{"formula": "TiPt6Si4", "sg": "P-6m2", "xc": "mBEEF", "formation energy from the elements [eV atom⁻¹]": -0.7}
{"formula": "NaTe", "sg": "No. 194", "xc": "PBEsol+D3", "remark": "doubtful: it includes the strain energy of another functional's geometry", "formation energy from the elements [eV atom⁻¹]": -0.7, "measured": "NaTe (phase not stated): formation enthalpy = -41.4 kcal/mol (298 K)"}
{"formula": "RbLi2F3", "sg": "Immm", "xc": "DFT-PBEsol", "formation energy from the elements [eV atom⁻¹]": -2.8}
{"formula": "Ru3Al2Si", "sg": "Cmmm", "xc": "DFT-HSE06", "formation energy from the elements [eV atom⁻¹]": -0.9}
{"formula": "C4Cd3Mg5", "sg": "No. 215", "xc": "DFT-PBEsol", "formation energy from the elements [eV atom⁻¹]": 0.5}
{"formula": "BaPtTe", "sg": "P-6m2", "xc": "r2SCAN+rVV10", "remark": "doubtful: it includes the strain energy of another functional's geometry", "formation energy from the elements [eV atom⁻¹]": -1.3}
{"formula": "VZn3", "sg": "P63/mmc", "xc": "DFT-HSE06", "remark": "doubtful: it includes the strain energy of another functional's geometry", "formation energy from the elements [eV atom⁻¹]": 0.0}
{"formula": "Ag3Ni5", "sg": "No. 65", "xc": "PET-OMat-S (machine-learned potential)", "formation energy from the elements [eV atom⁻¹]": 0.3}
{"formula": "AsAu3H3La3Sb2", "sg": "No. 146", "xc": "DFT-HSE06", "formation energy from the elements [eV atom⁻¹]": -0.9}
{"formula": "GaIn4P4Sb", "sg": "No. 160", "xc": "r2SCAN+D3(BJ)", "formation energy from the elements [eV atom⁻¹]": -0.3}
{"formula": "Ca2Ga4Se5S3", "sg": "P1", "xc": "DFT-PBEsol", "formation energy from the elements [eV atom⁻¹]": -1.1}
{"formula": "Al2Ta", "sg": "No. 129", "xc": "mBEEF", "formation energy from the elements [eV atom⁻¹]": 0.3}
{"formula": "ferroelectric sodium nitrite", "xc": "DFT-PBEsol", "formation energy from the elements [eV atom⁻¹]": -0.9, "measured": "formation enthalpy = -358.7 kJ/mol (298 K)"}
{"formula": "Sc3RhGa2", "sg": "P4/mmm", "xc": "PET-OMat-S (machine-learned potential)", "remark": "doubtful: it relaxed to a cell whose proportions differ from the given one's by over 8%", "formation energy from the elements [eV atom⁻¹]": -0.7}
{"formula": "Al4HgIn3Zn4", "sg": "No. 107", "xc": "PET-OMAD-S (machine-learned potential)", "formation energy from the elements [eV atom⁻¹]": 0.1}
{"formula": "HfZrSn", "sg": "I4mm", "xc": "DFT-r2SCAN", "formation energy from the elements [eV atom⁻¹]": -0.4}